DFT results

formula & space group & theory & abs. cross section per particle volume (small sphere in water, 400–700 nm) [μm²/μm³] & abs. cross section per particle volume (small sphere in water, 700–1350 nm) [μm²/μm³] \\
\hline
tetragonal CuPd$_3$Ca$_2$Sb$_4$ & P$\bar{4}$m2 & r2SCAN & 23 & 7.3 \\
Sr2MgIr3Ga4 & P-4m2 & r2SCAN & 20 & 5.4 \\